neutral loss of CH on electron ionization of gaseous C2HF (products: CF⁺ + CH + 2 e⁻), parent molecule: fluoroacetylene by PBE0-D3(BJ)//ωB97X-D3(BJ) => thermochemical threshold energy at 0 K 17.03 eV
the gas-phase dissociative electron attachment e⁻ + W(iPr)F5 → WF5 + iPr⁻ by r2SCAN-D4//ωB97X-D3(BJ) (remark: not checked against measurements) => thermochemical threshold energy at 0 K 2.40 eV
gas-phase ion-pair formation e⁻ + Mg(NH2)(NEtMe) → Mg(NEtMe)⁺ (rearranged) + NH2⁻ + e⁻ by CCSD(T)//ωB97X-D3(BJ) (remark: not checked against measurements) => thermochemical threshold energy at 0 K 9.53 eV
gas-phase dissociative ionization e⁻ + SiF2(OtBu) → SiF(OtBu) + F⁺ + 2 e⁻ by ωB97M-V//ωB97X-D3(BJ) (remark: not checked against measurements) => thermochemical threshold energy at 0 K 21.75 eV
gas-phase reaction of Te(CF3) with a free electron to produce Te and the CF3⁻ anion by r2SCAN-D4//ωB97X-D3(BJ) (remark: not checked against measurements) => thermochemical threshold energy at 0 K 0.56 eV
reaction TaO2Cl(g) + e⁻ → TaO2(g) + Cl⁻(g) by B2GP-PLYP-D3(BJ)//ωB97X-D3(BJ) (remark: not checked against measurements) => thermochemical threshold energy at 0 K 1.05 eV
the gas-phase dissociative electron attachment e⁻ + BH2I → BH2 + I⁻ by CCSD(T)//ωB97X-D3(BJ) (remark: not checked against measurements) => thermochemical threshold energy at 0 K 0.71 eV
gas-phase EI fragmentation AsFBr + e⁻ → [AsBr]⁺ + F + 2e⁻ by ωB97M-V//ωB97X-D3(BJ) (remark: not checked against measurements) => thermochemical threshold energy at 0 K 13.03 eV